DFT results

[TASK] Si on C's site near the interface of nitrided SiO2 on the polar faces of 4H-SiC, 3.1 Å into the 4H-SiC from interface 2, the C face, (000-1), of 4H-SiC against nitrided SiO2, at a site bonded to 4 Si (remark: one site in one model; one charge is only metastable; not converged with the cell's size; a broken-symmetry spin state; the same calculation in HSE06 missed its lab check): transition level above valence band of 4H-SiC (+2/+1) = -0.08 eV